zircon-type ZrSiO4, Nb on the Zr site; r2SCAN (remark: the spin is unsure); no. of unpaired electrons for defect charge +1: 0.0; no. of unpaired electrons for defect charge 0: 1
O adsorbed on clean Ag(100), coverage 9.0 nm⁻², removal of one surface atom as AgO(g), periodic surface cell, 1.33 nm² in area; rev-vdW-DF2//r²SCAN+rVV10 (remark: not checked against measurements; a rebuilt layer, which a real surface needn't reach; an upper bound); energy required for removal at the least strongly held site found, any ligands being taken from the surface: 4.75 eV
gas-phase dissociation MnCp(CO)(NH3) → MnCp(CO) + NH3; B2GP-PLYP-D3(BJ)//ωB97X-D3(BJ) (remark: not checked against measurements; a ground state's spin is unsure; spin-contaminated); bond dissociation energy at 0 K: 0.48 eV
the reaction Rh(MeCp)(chd)* → Rh(cyclo[CH2CHCHCHCHCH])(MeCp)* + H* on Rh(100), chd: 1,3-cyclohexadiene; harmonic transition-state theory on optB88-vdW//rev-vdW-DF2 (remark: the same calculation in rev-vdW-DF2 missed its lab check on barriers; a bond is so stretched that an adsorbate may be little more than its pieces; a lower path, on which other bonds change too, may exist); log10 of the backward rate constant in site⁻¹ s⁻¹ at 300 °C and unit coverages: -20.4
anatase (titania), Ni on the Ti site, charge -1, spin 1/2, about D2d symmetry, nucleus: O with 2 Ti at 1.86 to 1.93 Å and 1 Ni at 1.98 Å, 1.98 Å from the atom with the most spin, mean of 4 alike; DD-PBE0 on HSE06 geometries; a_iso(¹⁷O): -43.3 MHz; anisotropic ¹⁷O hyperfine coupling constant b (A∥ = a + 2b): -6.11 MHz; e²qQ/h for ¹⁷O: -2.78 MHz; spin density integrated over the atom's Voronoi cell: 0.034 electrons
Ho-substituted polar orthorhombic HfO2 with Ho on 12.5% of cation sites and 3.12% of the O sites vacant to compensate it, zero stress, one Hf28Ho4O62 special quasirandom structure (SQS); PBEsol (remark: not checked against measurements); average high-frequency dielectric constant ε∞: 4.99
distorted, bare (100) slab of cubic TaN, reacted W(NtBu)2(NMe2)2 (split into C10H24N3W (on N and Ta) and C2H6N (on Ta)), at a coverage of 0.65/nm²; r²SCAN on r²SCAN+rVV10 geometries (remark: the thin slab distorts; the surface is metastable, as it has a lower form; other products may be lower); work function Φ of the adsorbate/substrate system: 2.67 eV
CH3OH on EtCp-precovered Mo(110) (2.3 EtCp/nm²), slab area 1.75 × 10⁻¹⁴ cm² per cell; r²SCAN+rVV10//rev-vdW-DF2 (remark: the same calculation in rev-vdW-DF2 missed its lab check on clean surfaces); adsorption energy, with more negative values meaning stronger binding: -0.54 eV